r2SCAN run on FeCu2Al4 (I4/mmm), Ga substituting for Al, 1 in 20 finished: unit-cell edge length a = 4.052 Å, unit-cell parameter c = 11.69 Å, average distance from the dopant site to its 11 nearest neighbors = 2.666 Å, relative change in mean atomic volume = 0.018 %
r2SCAN run on Ag4Ca2Ga3Zn (C222, No. 21), In_Ga (4-fold site), 1 in 9 finished: unit-cell edge length a = 6.075 Å, cell parameter along the b axis = 6.085 Å, unit-cell parameter c = 11.21 Å, average distance from the dopant site to its 4 nearest neighbors = 2.757 Å, relative change in mean atomic volume = 1.347 %